DFT results

La₇Sc in No. 187 by PET-OMat-S (machine-learned potential) → G_H 8.28 GPa, Hill-averaged Young's modulus 22.34 GPa, max. Γ phonon freq. (computed cell) 113.3 cm^-1, Poisson's ratio from the Hill-averaged bulk and shear moduli 0.350, polycrystalline P-wave velocity 2.462 km/s, shear sound speed (polycrystalline) 1.184 km/s
Cu₃AgBr₄ in No. 215 by PET-MAD-S 1.6+D3(BJ) (machine-learned potential) → G_H 5.17 GPa, Hill-averaged Young's modulus 15.00 GPa, max. Γ phonon freq. (computed cell) 177.6 cm^-1, ΔE_mix vs. F-43m AgBr and F-43m CuBr 7.555 meV atom⁻¹, Poisson's ratio from the Hill-averaged bulk and shear moduli 0.449, polycrystalline P-wave velocity 3.222 km/s
PtPdNi₂Si₃Ge in No. 6 by MACE-MPA-0 (machine-learned potential) → G_H 67.06 GPa, Hill-averaged Young's modulus 176.1 GPa, max. Γ phonon freq. (computed cell) 373.2 cm^-1, ΔE_mix vs. Pm PtPdNi₂Ge₄ and Pm PtPdNi₂Si₄ -2.518 meV atom⁻¹
BaCaSn2O6 in Fm-3m by PW91 → G_H 89.30 GPa, Hill-averaged Young's modulus 222.2 GPa, Poisson's ratio from the Hill-averaged bulk and shear moduli 0.244, polycrystalline P-wave velocity 6.575 km/s, shear sound speed (polycrystalline) 3.826 km/s, Θ_D (elastic) 525.5 K